Calculations on Ca2OsH6 (Fm-3m) (at a temperature of 300 K) with DFT-r2SCAN yield a percent of heat-carrying phonon scattering due to four-phonon processes of 16.

Calculations on Mg4P6ON12 (I-43m) (at a temperature of 600 K) with DFT-r2SCAN yield a percent of heat-carrying phonon scattering due to four-phonon processes of 5 and a Wigner coherence term as a percentage of total κ_L of 4.

With DFT-r2SCAN, we obtain for RbVO3 (Pbcm) (at a temperature of 300 K) a percent of heat-carrying phonon scattering due to four-phonon processes of 15 and a Wigner coherence term as a percentage of total κ_L of 16.

With r2SCAN+U, we obtain for CaVP4O12 (C2/c) (at 300 K) a percent of heat-carrying phonon scattering due to four-phonon processes of 22 and a Wigner coherence term as a percentage of total κ_L of 23.

Calculations on CaH2P4O12 (P2_1/c) (at a temperature of 300 K) with DFT-r2SCAN yield a percent of heat-carrying phonon scattering due to four-phonon processes of 8 and a Wigner coherence term as a percentage of total κ_L of 16.

With DFT-r2SCAN, we obtain for Ca3Ga2Si3O12 (Ia-3d) (at 600 K) a percent of heat-carrying phonon scattering due to four-phonon processes of 6 and a Wigner coherence term as a percentage of total κ_L of 31.

With DFT-r2SCAN, we obtain for NaPO3NH3 (P6_3) (at a temperature of 300 K) a percent of heat-carrying phonon scattering due to four-phonon processes of 8 and a Wigner coherence term as a percentage of total κ_L of 10.

Calculations on KLiPO3F·H2O (P2_1/c) (at a temperature of 300 K) with DFT-r2SCAN yield a percent of heat-carrying phonon scattering due to four-phonon processes of 13 and a Wigner coherence term as a percentage of total κ_L of 36.

With DFT-r2SCAN, we obtain for Tl3PO4 (P6_3) (at a temperature of 300 K) a percent of heat-carrying phonon scattering due to four-phonon processes of 16 and a Wigner coherence term as a percentage of total κ_L of 22.

With DFT-r2SCAN, we obtain for β-Cu2V2O7 (at a temperature of 300 K) a percent of heat-carrying phonon scattering due to four-phonon processes of 15 and a Wigner coherence term as a percentage of total κ_L of 20.

With DFT-r2SCAN, we obtain for BiTiSbO6 (P-31c) (at a temperature of 300 K) a percent of heat-carrying phonon scattering due to four-phonon processes of 16 and a Wigner coherence term as a percentage of total κ_L of 26.

Calculations on YO(NO3) (Pcca) (at a temperature of 300 K) with r2SCAN+rVV10 yield a percent of heat-carrying phonon scattering due to four-phonon processes of 10 and a Wigner coherence term as a percentage of total κ_L of 10.

Calculations on NZP-type CdZr4(PO4)6 (at a temperature of 300 K) with DFT-r2SCAN yield a percent of heat-carrying phonon scattering due to four-phonon processes of 12 and a Wigner coherence term as a percentage of total κ_L of 36.

With DFT-r2SCAN, we obtain for CuP2O6 (C2/c) (at a temperature of 300 K) a percent of heat-carrying phonon scattering due to four-phonon processes of 26 and a Wigner coherence term as a percentage of total κ_L of 31.

Calculations on eveite (Mn2(AsO4)(OH)) (at a temperature of 300 K) with r2SCAN+U yield a percent of heat-carrying phonon scattering due to four-phonon processes of 13 and a Wigner coherence term as a percentage of total κ_L of 16.

Calculations on CaSO4 (P6_422) (at a temperature of 600 K) with DFT-r2SCAN yield a percent of heat-carrying phonon scattering due to four-phonon processes of 18 and a Wigner coherence term as a percentage of total κ_L of 32.

Calculations on Fe2(HPO3)3 (P6_3/m) (at a temperature of 300 K) with r2SCAN+U yield a percent of heat-carrying phonon scattering due to four-phonon processes of 9 and a Wigner coherence term as a percentage of total κ_L of 7.

With r2SCAN+rVV10, we obtain for CuC4N2H4Cl2 (C2/m) (at a temperature of 300 K) a percent of heat-carrying phonon scattering due to four-phonon processes of 19 and a Wigner coherence term as a percentage of total κ_L of 7.

Calculations on SrB5O7F3 (Cmc21) (at 600 K) with DFT-r2SCAN yield a percent of heat-carrying phonon scattering due to four-phonon processes of 13 and a Wigner coherence term as a percentage of total κ_L of 38.

Calculations on Sc2(SeO3)3 (P63/m) (at 300 K) with DFT-r2SCAN yield a percent of heat-carrying phonon scattering due to four-phonon processes of 16 and a Wigner coherence term as a percentage of total κ_L of 19.

Calculations on BaCuO2(O2) (P-1) (at a temperature of 300 K) with DFT-r2SCAN yield a percent of heat-carrying phonon scattering due to four-phonon processes of 9 and a Wigner coherence term as a percentage of total κ_L of 6.

With r2SCAN+U, we obtain for LiMn(SO4)(OH) (P2_1/c) (at a temperature of 300 K) a percent of heat-carrying phonon scattering due to four-phonon processes of 10 and a Wigner coherence term as a percentage of total κ_L of 14.

Calculations on BaC4O4 (I4/mcm) (at a temperature of 600 K) with DFT-r2SCAN yield a percent of heat-carrying phonon scattering due to four-phonon processes of 20 and a Wigner coherence term as a percentage of total κ_L of 13.

With DFT-r2SCAN, we obtain for CsK2Sc(PO4)2 (P-3m1) (at 300 K) a percent of heat-carrying phonon scattering due to four-phonon processes of 18 and a Wigner coherence term as a percentage of total κ_L of 21.